Sc3RuC4 (space group C2/m); PBE; formation enthalpy -0.48 eV atom⁻¹
AgTaS$_{3}$ (silver tantalum sulfide) (space group #63); r²SCAN+rVV10; formation enthalpy -0.81 eV atom⁻¹
cubic F$_{3}$Sc; PBE; formation enthalpy -3.97 eV atom⁻¹; vs experimental value: formation enthalpy = -1612 kJ/mol
YPd$_{2}$B$_{2}$ (yttrium palladium boride) (space group #15); r²SCAN; formation enthalpy -0.57 eV atom⁻¹
HfFe3B2 (space group P6/mmm); PBE; formation enthalpy -0.48 eV atom⁻¹
Bi$_{3}$Ni$_{4}$S$_{3}$ (bismuth nickel sulfide) (space group #11); r²SCAN+rVV10; formation enthalpy -0.32 eV atom⁻¹
MgFe$_{2}$P$_{2}$ (magnesium iron phosphide) (space group #139); r²SCAN; formation enthalpy -0.45 eV atom⁻¹
Li2Co2VO4(AsO4) (space group Amm2); r²SCAN+U; formation enthalpy -1.92 eV atom⁻¹